Q: What does DFT (r2SCAN) give for K3Gd(BH4)6 [P21/c] (remark: without LO-TO splitting)?
A: The maximum zone-center phonon frequency (no LO-TO splitting) is 2503 cm^-1.